First-principles data

reaction Al(N(CH3)2)Cl* → AlCl* + N(CH3)2* on Al-terminated θ-CuAl2(001) by r2SCAN+rVV10//rev-vdW-DF2 (remark: the same calculation in rev-vdW-DF2 missed its lab check; the surface itself rearranges) → activation barrier from the adsorbed reactant 1.26 eV